First-principles data

Within optB88-vdW//rev-vdW-DF2, cyclo[C(CHC)CH(O)CHCHCHCH](ads) + O(ads) → cyclo[C(CHC)CH(O)CCHCHCH](ads) + OH(ads) on Ru(10-15) (remark: the same calculation in rev-vdW-DF2 missed its lab check) is found to have an activation barrier from the separately adsorbed reactants of 1.94 eV.
A C atom (bonded to H and 2 C, and to N of the surface; C-C 1.46 to 1.57 Å, C-surface N 1.54 Å) of intact adsorbed aniline on clean β-Si3N4(0001) surface (coverage = 0.67/nm2) was studied in PBEsol ΔSCF on r²SCAN+rVV10 geometries (remark: its lab check passed, but had no case like this; the surface is metastable, as it has a lower form), where its core-level C 1s binding energy (from the vacuum level of the adsorbate-free surface, calibrated to one measured line) equals 292.13 eV.
Within RPBE//rev-vdW-DF2, the reaction Al(CH3)(Cp)* → Al(CH3)* + (Cp)* on Al/Ir-terminated IrAl(110) is found to have an activation barrier from the adsorbed reactant of 0.34 eV.
sphalerite-structure Al0.67Sc0.33N:In (4.17 at.% of cations) (zero pressure, one Al30Sc16In2N48 SQS) was studied in r²SCAN+rVV10, where its volume per cation site equals 23.63 Å³.
An inhibitor layer of hexafluoroacetylacetone (enol) (bound by Hhfac → C5HO2F6* + ½ H2) on clean W(110) surface (A = 1.48 nm², θ = 0.7 molecules nm⁻²) was studied in r²SCAN+rVV10, where its fraction of the surface covered by the molecules' van der Waals spheres equals 0.29, its diameter of the widest opening equals 7.5 Å and its mean height of the molecules' top atoms above the surface equals 4.3 Å.
Within ωB97M-V//ωB97X-D3(BJ), TeBr2⁺ formation from gas-phase TeOBr2 (e⁻ + TeOBr2 → TeBr2⁺ + O + 2e⁻) (remark: not checked against measurements) is found to have a thermochemical threshold energy at 0 K of 11.97 eV.
A surface O atom (bonded to 2 H; accepting 2 H bonds from O, donating an H bond to O; 0.5 Å above the adsorbate-free surface's top heavy atom) beside reacted MeCHO (bonded to the surface, from which H2O came loose) on amorphous Al2O3 with a surface OH density of 7.2 nm⁻² (coverage = 0.90/nm2) was studied in PBEsol ΔSCF on r²SCAN+rVV10 geometries (remark: one small patch, and a learned potential made the glass; the surface is metastable, as it has a lower form; other products may be lower), where its core-level O 1s binding energy (from the vacuum level of the adsorbate-free surface, calibrated to one measured line) equals 538.27 eV and its core-level O 1s binding-energy shift (relative to the substrate's own line) equals 2.22 eV.
Within r²SCAN+rVV10, a vacuum-separated Hf0.5Zr0.5O2 (010) slab containing 6 cation planes and constructed from the nonpolar orthorhombic structure (space group Pbcn) (2 H2O adsorbed on each side of the slab per 26 Å² cell, Hf and Zr on alternating planes, indexed to a 4.9 × 5.7 × 5.2 Å bulk cell) (remark: not checked against measurements; it may have no barrier to the lower form; sensitive to the arrangement of H; only metastable) is found to have an effective coordination number in cation layer 1 (counted from the face with the higher vacuum level) of 5.7, an effective coordination number in cation layer 2 (counted from the face with the higher vacuum level) of 5.8, an effective coordination number in cation layer 3 (counted from the face with the higher vacuum level) of 5.8, an effective coordination number in cation layer 4 (counted from the face with the higher vacuum level) of 5.8, an effective coordination number in cation layer 5 (counted from the face with the higher vacuum level) of 5.8 and an effective coordination number in cation layer 6 (counted from the face with the higher vacuum level) of 5.7.
the gas-phase dissociative electron attachment e⁻ + SnOCl2 → SnCl2 + O⁻ was studied in ωB97M-V//ωB97X-D3(BJ) (remark: not checked against measurements), where its thermochemical threshold energy at 0 K equals 0.71 eV.
1H-WSe2 monolayer, free-standing, with one top-side Se point vacancy and one Cr atom (activated state for permeation through the membrane) was studied in r²SCAN+rVV10, where its deformation energy of the sheet equals 4.71 eV.
the gas-phase reaction Rh(hfac)(C2H4)2 + H2 → RhH(C2H4)2 + Hhfac (hfac: hexafluoroacetylacetonato) was studied in ωB97M-V//PBE0-D3(BJ) (remark: not checked against measurements), where its reaction enthalpy at 298 K equals 152.1 kJ/mol, its Gibbs energy of reaction at 298 K and 1 bar equals 125 kJ/mol, its Gibbs energy of reaction at 500 K and 1 bar equals 106 kJ/mol and its Gibbs energy of reaction at 700 K and 1 bar equals 87 kJ/mol.
Within r²SCAN+rVV10, B incorporated on the W sublattice (B_W) in 2H-WSe2 (space group P63/mmc, No. 194) is found to have a Bader charge of the B atom (defect charge -2) of 0.79 e.
one tungsten atom incorporated on the nickel sublattice of NiAl at 2.1 Å below the Al/Ni-terminated (110) face was studied in rev-vdW-DF2, where its height of W above the clean surface's top atoms equals -1.98 Å, its displacement of W from the lattice site equals 0.17 Å, its distance from W to the nearest Al equals 2.58 Å, its distance from W to the nearest Ni equals 2.72 Å, its Bader charge of W equals -2.20 e and its largest displacement of a host atom equals 0.21 Å.
Within DFT (r2SCAN), an O vacancy with added H near the interface of Al2O3 on GaN(0001) (a-Al2O3/GaN(0001) Ga-face, interface 1, 0.8 Å into the a-Al2O3) (remark: one site in one model; a lower structure may be missing; the passivant doesn't stay bonded at the defect; includes a wider rearrangement of the stack; its depth differs with its charge; not checked against measurements) is found to have a binding energy (positive if bound) relative to a free H atom (Fermi level at the VBM of GaN) of 3.67 eV.
the reaction RhCl(CO)2* → RhCl(CO)* + CO* on Si-terminated MnP-type RhSi(011) (axes b < a < c) was studied in harmonic transition-state theory on RPBE//rev-vdW-DF2 (remark: it probably has a faster way to split; DFT didn't follow the whole path), where its log10 of the forward rate constant in s⁻¹ (200 °C) equals 12.0, its log10 of the forward rate constant in s⁻¹ (300 °C) equals 12.2, its log10 of the forward rate constant in s⁻¹ (400 °C) equals 12.4, its log10 of the backward rate constant in s⁻¹ (300 °C, per site at unit coverages) equals 12.5 and its log10 of the reaction probability per collision from the gas (300 °C) equals 0.0.
the gas-phase dissociative electron attachment e⁻ + Ru(dmbd)(CO)2 → Ru(CO)2⁻ + dmbd (dmbd: 2,3-dimethylbutadiene) was studied in B2GP-PLYP-D3(BJ)//ωB97X-D3(BJ) (remark: not checked against measurements), where its thermochemical threshold energy at 0 K equals 1.55 eV.
the gas-phase dissociative ionization e⁻ + MeOH → OCH3⁺ (rearranged) + H + 2 e⁻ (parent molecule: methanol) was studied in ωB97M-V//ωB97X-D3(BJ), where its thermochemical threshold energy at 0 K equals 11.52 eV.
Within ωB97X-D3(BJ), the pre-reactive complex of MoOF4 and HOSiH2OSiH2OH leading to Mo(OSiH2OSiH2OH)(OH)F4 in the gas phase (singlet; second reactant: a molecular model of a pair of neighbouring silanols; surface modeled: silica) is found to have an entropy at 298 K and 1 bar relative to the separated reactants of -177.7 J/(mol K) and a total Hirshfeld charge on the first reactant's atoms of -0.07 e.
The reaction SiCl2(g) + H* → SiHCl2* (insertion in a surface bond) at a surface Si atom on H-terminated Si(110) (1.25 nm² supercell) was studied in rev-vdW-DF2//r²SCAN+rVV10 (remark: not checked against measurements), where its activation barrier (from the adsorbed state) equals 0.70 eV, its transition-state energy (relative to the separated reactants) equals 0.21 eV, its reverse barrier equals 1.82 eV and its overall barrier (largest rise from any state to a later one) equals 0.70 eV.
Within r²SCAN+rVV10, HNEtMe adsorbed on a free monolayer of MoS2 (coverage 0.72 per nm², intact) is found to have a shortest nonbonded distance from adsorbate N to surface S of 3.23 Å.
Within PBEsol ΔSCF on r²SCAN+rVV10 geometries, a C atom (in C5H15N2Si; bonded to 3 H and N; one of 4 alike) of the adsorbed product of the step O-H* + SiMe2(NMe2)2 → O-SiMe(NMe2)2* + CH4 on (101) face of alpha-cristobalite SiO2 carrying 4.9 hydroxyls per square nanometre as single silanols (coverage = 0.61/nm2) (remark: not checked against measurements; the product may have lower forms) is found to have a core-level C 1s binding-energy shift (relative to C bonded to 3 H and N in gaseous SiMe2(NMe2)2) of 0.07 eV.
Within scalar-relativistic ωB97M-V, the B–Co pair (neutral atoms, isolated) (spin-polarized (unrestricted), lowest state found) (remark: unlike r2SCAN's) is found to have a net number of unpaired spins (0.2 Å apart) of 0.00, a net number of unpaired spins (0.4 Å apart) of 0.00, a net number of unpaired spins (0.45 Å apart) of 0.00, a net number of unpaired spins (0.5 Å apart) of 0.00, a net number of unpaired spins (0.6 Å apart) of 0.00 and a net number of unpaired spins (1.3 Å apart) of 0.00.
Within RPBE, a single Cu adatom on a pseudomorphic Rh overlayer two atomic layers thick on Cu(111) (remark: not checked against measurements; the adatom is partly embedded, or the surface buckles under it; probably depends on the cell's size; the added element's arrangement is assumed) is found to have a hopping diffusion barrier in the easiest direction of 0.074 eV.
Within r²SCAN+rVV10, one NO molecule in hydrogenated amorphous silicon nitride (SiN:H) with 20% H (modelled as Si44N62H26) (at one cell's lowest site, centred 2.2 Å from the nearest atom of the undisturbed glass, closest contact N to H 2.25 Å, at rest) (remark: the glass is a bond-switching model; the search can miss sites where the gas takes an electron or reacts) is found to have a Bader charge of the molecule of -0.10 e, a share of the free molecule's spin that stays on it of 0.97, a bond length in the molecule of 1.171 Å, a largest displacement of an atom of the glass of 0.19 Å and a strain energy of the glass of 0.05 eV.